Simulation summary

With PBEsol on HSE06 geometries, we obtain for the C(O)–F(O) center in baddeleyite-type HfO2 (charge +2, spin 1/2, on the O site with 3 Hf at a mean 2.08 Å and the O site with 3 Hf at a mean 2.08 Å, about C1 symmetry, nucleus: O with 4 Hf at 2.12 to 2.25 Å, 3.19 Å from the atom with the most spin) an isotropic part of the ¹⁷O hyperfine tensor of -5.54 MHz, an A_dip(¹⁷O) (A∥ = A_iso + 2A_dip) of -2.26 MHz, a nuclear quadrupole coupling constant of ¹⁷O of -0.84 MHz and a spin density integrated over the atom's Voronoi cell of 0.020 electrons.

With ωB97M-V//ωB97X-D3(BJ), we obtain for the exit-channel complex of the protolysis Hf(CH3O)4(g) + HCl(g) → Hf(CH3O)3Cl(g) + CH3OH(g) (multiplicity = 1) (remark: not checked against measurements) an enthalpy change from the free reactants at 298 K of -96.4 kJ/mol.

With r2SCAN, we obtain for Sc on Si's site in α-quartz SiO2 (space group P3221) (net spin 2 μB at charge +1 and 1 μB at charge 0, in a metastable form at charge +1) (remark: the same atoms are lower as another defect; one charge would lose its carrier to a band; such barriers missed their lab check, and real ones can be far lower) a classical hole capture barrier at charge 0 from the configuration coordinate diagram of 0.19 eV.

Calculations on Si(i) in cubic In3AlAs4 (space group P-43m, #215) (alloy with an ordered atomic arrangement) with G0W0 from r2SCAN + r2SCAN+rVV10 relaxation energies (remark: a lower state may be missing; spin-orbit coupling matters here, and is left out; not converged with the cell's size; not checked against measurements) yield a (0/2+) defect level above the top of the valence band of 1.01 eV.

With RPBE + dilute-defect thermodynamics with r2SCAN vibrations, we obtain for Hf(i) in orthorhombic HfSi2 (space group Cmcm, #63) (interstitial void site, not a split interstitial, lowest-energy configuration found) (remark: not checked against measurements) a base-10 logarithm of the equilibrium number of defects per lattice site at 400 °C in the stoichiometric compound of -38.9, a log₁₀ of the thermal-equilibrium defect concentration per lattice site at 400 °C for an 0.2 at.% Hf excess of -33.9 and a log₁₀ of the thermal-equilibrium defect concentration per lattice site at 400 °C for an 0.2 at.% Si excess of -41.4.

With HSE06, we obtain for N on O's site in amorphous In2O3 (mean over 9 sites with 4 In around the replaced O) (remark: a learned potential made the glass; not checked against measurements, and a related check on crystals missed) a (-/+) defect level above the top of the valence band of 1.66 eV.

Calculations on brittle cleavage along a (0001) sheet of Ca solutes occupying Ru lattice sites in hexagonal Ru (space group P63/mmc, #194) (Ca coverage 3.95 atoms nm⁻² or 1 per 4 primitive 1×1 cells, no net cell charge, cleavage through a 2.13 Å interlayer gap) with RPBE on rescaled r2SCAN geometries (remark: not checked against measurements) yield a change in rigid work of separation per Ca atom relative to the pure crystal of -1.46 eV, a rigid-block cohesive strength estimated at the separation of maximum traction in r2SCAN of 27.5 GPa and an estimated change in peak cohesive stress (σ_max − σ_max,pure)/σ_max,pure at the r2SCAN peak-traction opening of -21.2 %.

Calculations on O migration by the interstitial mechanism in W (space group Im-3m) (under 1 bar each of H2O and H2, as if the solution stayed dilute and no compound formed) with RPBE + harmonic transition-state theory on rescaled r2SCAN geometries and vibrations (remark: the same calculation in r2SCAN missed its lab check on diffusivities) yield a log10 permeability in atoms/(m·s) at 100 °C of -28.1, a log10 permeability in atoms/(m·s) at 400 °C of -6.6 and a log10 permeability in atoms/(m·s) at 800 °C of 3.6.